Within PBEsol on HSE06 geometries, interstitial C in diamond-cubic Ge (space group Fd-3m) (at the measured lattice, charge +1, spin 1/2, about C2v symmetry, nucleus: Ge with 4 Ge at 2.39 to 2.45 Å, 3.53 Å from the atom with the most spin, mean of 2 alike) (remark: the isotropic part lacks core polarization) is found to have an isotropic ⁷³Ge hyperfine constant of -15.3 MHz and an anisotropic ⁷³Ge hyperfine coupling constant b (A∥ = a + 2b) of -2.23 MHz.
Within hybrid DFT (HSE06), a complex of N replacing O and F replacing O in tetragonal GeO2 (charge +1, spin 1/2, about C2v symmetry, nucleus: Ge with 4 O at 1.81 to 1.89 Å, 1 N at 1.89 Å and 1 F at 2.07 Å, 1.89 Å from the atom with the most spin, mean of 2 alike) (remark: the isotropic part lacks core polarization) is found to have an isotropic ⁷³Ge hyperfine constant of 22.8 MHz and an anisotropic ⁷³Ge hyperfine coupling constant b (A∥ = a + 2b) of 0.49 MHz.